First-principles data

## MoN (P63/mmc), at 4.5 GPa
r2SCAN results
mean density of states in a window of roughly ±0.2 eV centred on E_F: 0.355 states/eV per atom

## D019 Ir₃Mo
AM05 results
remark: doubtful
mean density of states in a window of roughly ±0.2 eV centred on E_F: 0.640 states/eV per atom

## SnInCu (F4̄3m)
r2SCAN results
mean density of states in a window of roughly ±0.2 eV centred on E_F: 0.344 states/eV per atom
Fermi-surface average of v_F: 11.64 10⁵ m/s
orientationally averaged unscreened plasma frequency: 7.665 eV
ρ × λ (directional average): 10.27 10⁻¹⁶ Ω m²

## CuCoMn₂Y₂Ge₄ (C222)
r2SCAN results
mean density of states in a window of roughly ±0.2 eV centred on E_F: 0.380 states/eV per atom
maximum local spin moment: 3.567 μB

## titanium monofluoride (R3̄m)
HISS results
mean density of states in a window of roughly ±0.2 eV centred on E_F: 0.234 states/eV per atom
Fermi-surface average of v_F: 1.424 10⁵ m/s

## ZnAg3 (Pmmm), on the lattice of MgAg3
optB88-vdW results
mean density of states in a window of roughly ±0.2 eV centred on E_F: 0.297 states/eV per atom
Fermi-surface average of v_F: 11.24 10⁵ m/s

## Eu4AgAs (Cmmm)
HISS results
remark: doubtful
mean density of states in a window of roughly ±0.2 eV centred on E_F: 0.451 states/eV per atom

## Zn₂NbTi (P4/mmm)
WC results
mean density of states in a window of roughly ±0.2 eV centred on E_F: 0.693 states/eV per atom
Fermi-surface average of v_F: 3.759 10⁵ m/s

## Ag₂IrY₃ (P3̄m1)
BEEF-vdW results
mean density of states in a window of roughly ±0.2 eV centred on E_F: 0.710 states/eV per atom

## AlLi₂ (Cmmm)
HSE06 results
mean density of states in a window of roughly ±0.2 eV centred on E_F: 0.229 states/eV per atom

## ScNiAl2 (Cmcm)
BEEF-vdW results
mean density of states in a window of roughly ±0.2 eV centred on E_F: 0.453 states/eV per atom

## YLaP₂ (P4/mmm)
HSE06 results
mean density of states in a window of roughly ±0.2 eV centred on E_F: 0.033 states/eV per atom
Voigt–Reuss–Hill shear modulus: 56.04 GPa
Hill-averaged Young's modulus: 136.9 GPa
elastic constant C11: 152.3 GPa
elastic constant C12: 65.04 GPa
elastic constant C13: 28.85 GPa

## Cu₂AgPd₃ (P4/mmm)
r²SCAN+SOC results
mean density of states in a window of roughly ±0.2 eV centred on E_F: 0.754 states/eV per atom

## Sc2TiInO (P4/mmm)
PBEsol results
mean density of states in a window of roughly ±0.2 eV centred on E_F: 0.772 states/eV per atom
spin polarization near the Fermi level: -4.74 %
Voigt–Reuss–Hill shear modulus: 65.50 GPa
Hill-averaged Young's modulus: 166.0 GPa
elastic constant C11: 198.3 GPa
elastic constant C12: 50.04 GPa

## AuGeP (R3m)
r2SCAN results
mean density of states in a window of roughly ±0.2 eV centred on E_F: 0.314 states/eV per atom
Fermi-surface average of v_F: 10.28 10⁵ m/s

## Al₅PtCo (Cm), at the lattice parameters of CoNiAl₅
PBEsol results
mean density of states in a window of roughly ±0.2 eV centred on E_F: 0.385 states/eV per atom

## ZnPt₃V₂ (P4/mmm)
r2SCAN results
mean density of states in a window of roughly ±0.2 eV centred on E_F: 0.558 states/eV per atom
orientationally averaged unscreened plasma frequency: 5.075 eV
Drude plasma frequency for light polarized in the basal plane: 5.254 eV
intraband plasma energy for polarisation parallel to the c axis: 4.694 eV
ρ × λ (directional average): 10.08 10⁻¹⁶ Ω m²
resistivity–mean free path product in the basal plane: 9.074 10⁻¹⁶ Ω m²

## ScCaTeSe (R3m), at the lattice parameters of CaYTeSe
HSE06 results
mean density of states in a window of roughly ±0.2 eV centred on E_F: 0.485 states/eV per atom
Fermi-surface average of v_F: 4.577 10⁵ m/s

## AuSr₂ (Pnnm), -1.2% equibiaxial strain in (010)
LDA results
mean density of states in a window of roughly ±0.2 eV centred on E_F: 0.582 states/eV per atom

## silicon (P6̄2m)
HSE06 results
remark: doubtful: differences from other cells or methods may come from unequal k-meshes, smearings or other settings
mean density of states in a window of roughly ±0.2 eV centred on E_F: 0.378 states/eV per atom

## GaInSb₂ (P2/m)
r2SCAN results
mean density of states in a window of roughly ±0.2 eV centred on E_F: 0.475 states/eV per atom
Fermi-surface average of v_F: 8.755 10⁵ m/s

## Zn₂SrBaSiGe (P3m1)
r2SCAN results
mean density of states in a window of roughly ±0.2 eV centred on E_F: 0.215 states/eV per atom
Drude plasma frequency for light polarized in the basal plane: 2.224 eV
intraband plasma energy for polarisation parallel to the c axis: 0.934 eV
ρ × λ (directional average): 65.50 10⁻¹⁶ Ω m²
resistivity–mean free path product in the basal plane: 50.04 10⁻¹⁶ Ω m²

## gamma′-tetranickel nitride, +2.4% equibiaxial strain in (001)
WC results
mean density of states in a window of roughly ±0.2 eV centred on E_F: 1.712 states/eV per atom
spin polarization near the Fermi level: -48.22 %
maximum local spin moment: 0.669 μB
energy difference ΔE with respect to the unstrained lattice: 15.22 meV/atom
direction-averaged in-plane stress σ_ip (positive for tension): 9.251 GPa

## IrNbW₂ (Ama2)
r2SCAN results
mean density of states in a window of roughly ±0.2 eV centred on E_F: 0.930 states/eV per atom